First-principles data

CoCrO₃(PO₄) in P2₁, #4 by r2SCAN+U => magnetic moment per atom 0.00 Bohr magnetons per atom
Co₃H₂ in I4/mmm, #139 by GGA-PBE => magnetic moment per atom 0.00 Bohr magnetons per atom